## TiSi2(001) (C54, bare) vs. SiO2 (amorphous, 4.1 OH/nm²), initial uptake of MoCl5 after the inhibitor acetylacetone (enol) (100 Pa; a full layer wherever it stays), under 10 Pa of precursor
transition-state theory on r²SCAN+rVV10 (no better than guessing on published processes) results
remark: this method missed its lab check on sticking probabilities; first steps on ideal surfaces, not a film's selectivity; one patch of a glass that a learned potential made; the limits are for a further step that takes 1 s or no time; the slab has a lower form; this approach missed its lab check on selectivity; uptake on SiO2 may be too low; uptake on TiSi2(001) may be too high
lower bound on log10 of the TiSi2(001):SiO2 uptake-rate ratio at 550 °C: -1.6
upper limit of log10 of the uptake rate on TiSi2(001) over that on SiO2 at 550 °C: 2.2